First-principles data

An In atom (bonded to 5 O; 3.70 Å from the defect) at interstitial H (charge -1; as H on metal; nearest metals In at 1.8 Å, Zn at 2.7 Å, Zn at 2.7 Å, Ga at 2.9 Å and Ga at 3.3 Å) in amorphous InGaZnO4 with a low mass density of 5.24 g cm⁻³ was studied in DFT (r2SCAN) (remark: such values missed their lab check, which had only other elements; a learned potential made the glass; usually not the lowest form at this charge), where its ¹¹⁵In quadrupolar coupling constant C_Q equals 176 MHz and its electric-field-gradient (EFG) asymmetry η equals 0.26.
Within HSE06 on r²SCAN geometries, an In atom (bonded to 5 O; to 6 O without the defect; 2.50 Å from the defect) at an O vacancy holding one H (charge +1; as H on metal; the missing O was bonded to 2 In, 1 Ga and 1 Zn; nearest metals Ga at 1.8 Å, In at 2.1 Å, Zn at 2.5 Å, In at 2.5 Å and In at 3.6 Å) in amorphous oxide with a metal composition of In:Ga:Zn = 2:3:1 (remark: such values missed their lab check, which had only other elements; a learned potential made the glass) is found to have a ¹¹⁵In quadrupolar coupling constant C_Q of -308 MHz.
Within LAK on r²SCAN geometries, an In atom (bonded to 5 O; 3.37 Å from the defect) at interstitial H (charge +1; as a hydroxyl; nearest metals Zn at 2.4 Å, In at 2.5 Å, In at 2.8 Å, In at 3.0 Å and In at 3.1 Å) in amorphous oxide with a metal composition of In:Ga:Zn = 5:1:3 (remark: such values missed their lab check, which had only other elements; a learned potential made the glass) is found to have a ¹¹⁵In quadrupolar coupling constant C_Q of 389 MHz.
Within HSE06 on r²SCAN geometries, an In atom (bonded to 5 O; 2.98 Å from the defect) at interstitial H (charge -1; as a hydroxyl; nearest metals In at 2.6 Å, In at 2.6 Å, In at 2.8 Å, In at 2.9 Å and In at 3.0 Å) in amorphous oxide with a metal composition of In:Ga:Zn = 10:1:1 (remark: such values missed their lab check, which had only other elements; a learned potential made the glass; it may ionize in a larger cell; metals trap two of the electrons, and in HSE06 such forms are almost never as stable as charge +1; includes a lasting rearrangement of the glass) is found to have a ¹¹⁵In quadrupolar coupling constant C_Q of 242 MHz.
An In atom (bonded to 5 O; 3.99 Å from the defect) at interstitial H (charge -1; as H on metal; nearest metals Zn at 1.7 Å, Zn at 1.8 Å, Zn at 2.4 Å, Zn at 2.6 Å and Zn at 2.6 Å) in amorphous oxide with a metal composition of In:Ga:Zn = 1:1:4 was studied in HSE06 on r²SCAN geometries (remark: such values missed their lab check, which had only other elements; a learned potential made the glass; usually not the lowest form at this charge), where its ¹¹⁵In quadrupolar coupling constant C_Q equals -214 MHz.
Within HSE06 on r²SCAN geometries, an In atom (with a share of the trapped electrons; neighbours O at 2.12, 2.15 and 2.16 Å; nearest metal Zn at 3.12 Å; 3.01 Å from the defect) at interstitial H (charge -1; as a hydroxyl; nearest metals Zn at 2.6 Å, In at 2.7 Å, In at 2.8 Å, Zn at 2.9 Å and Zn at 2.9 Å) in amorphous InZnO_x (In/Zn = 1/3) (remark: such values missed their lab check, which had only other elements; a learned potential made the glass; it may ionize in a larger cell; metals trap two of the electrons, and in HSE06 such forms are almost never as stable as charge +1) is found to have a ¹¹⁵In quadrupolar coupling constant C_Q of 235 MHz and an electric-field-gradient (EFG) asymmetry η of 0.66.
Within LAK on r²SCAN geometries, an In atom (bonded to 6 O at 2.13 to 2.36 Å) in amorphous In-Ga-Zn oxide (In:Ga:Zn = 5:1:6) (defect-free, quenched sample 4) (remark: such values missed their lab check, which had only other elements; a learned potential made the glass) is found to have a ¹¹⁵In quadrupolar coupling constant C_Q of 214 MHz.
Within LAK on r²SCAN geometries, an In atom (bonded to 6 O; to 5 O without the defect; 2.64 Å from the defect) at interstitial H (charge -1; as a hydroxyl; nearest metals In at 2.6 Å, Zn at 2.7 Å, In at 2.7 Å, In at 2.7 Å and Zn at 2.8 Å) in amorphous InZnO_x (In/Zn = 2/1) (remark: such values missed their lab check, which had only other elements; a learned potential made the glass; it may ionize in a larger cell; metals trap two of the electrons, and in HSE06 such forms are almost never as stable as charge +1) is found to have a ¹¹⁵In quadrupolar coupling constant C_Q of 206 MHz.
Within HSE06 on r²SCAN geometries, an In atom (bonded to 6 O; to 5 O without the defect; 3.38 Å from the defect) at interstitial H (charge -1; as H on metal; nearest metals In at 1.7 Å, In at 1.9 Å, In at 2.7 Å, In at 2.8 Å and In at 3.4 Å) in amorphous InZnO_x (In/Zn = 1/1) (remark: such values missed their lab check, which had only other elements; a learned potential made the glass; usually not the lowest form at this charge) is found to have a ¹¹⁵In quadrupolar coupling constant C_Q of 320 MHz.
Within LAK on r²SCAN geometries, an In atom (bonded to 7 O; 3.71 Å from the defect) at an O vacancy holding one H (charge -1; as H on metal; the missing O was bonded to 2 In and 2 Zn; nearest metals Zn at 1.8 Å, Zn at 1.9 Å, In at 2.1 Å, In at 2.5 Å and Zn at 3.6 Å) in amorphous oxide with a metal composition of In:Ga:Zn = 4:2:3 (remark: such values missed their lab check, which had only other elements; a learned potential made the glass; it may ionize in a larger cell; metals trap two of the electrons, and in HSE06 such forms are almost never as stable as charge +1) is found to have a ¹¹⁵In quadrupolar coupling constant C_Q of -98 MHz.
Within DFT (r2SCAN), an In atom (bonded to 6 O and 1 H; to 6 O without the defect; 1.98 Å from the defect) at interstitial H (charge -1; as H on metal; nearest metals Zn at 1.6 Å, In at 2.0 Å, In at 2.4 Å, Zn at 2.8 Å and Ga at 3.7 Å) in amorphous oxide with a metal composition of In:Ga:Zn = 2:1:1 (remark: such values missed their lab check, which had only other elements; a learned potential made the glass; usually not the lowest form at this charge; includes a lasting rearrangement of the glass) is found to have a ¹¹⁵In quadrupolar coupling constant C_Q of 146 MHz and an electric-field-gradient (EFG) asymmetry η of 0.59.
Within LAK on r²SCAN geometries, an In atom (bonded to 6 O at 2.08 to 2.31 Å) in amorphous In-Ga-Zn oxide (In:Ga:Zn = 2:1:2) (defect-free, quenched sample 3) (remark: such values missed their lab check, which had only other elements; a learned potential made the glass) is found to have a ¹¹⁵In quadrupolar coupling constant C_Q of 119 MHz.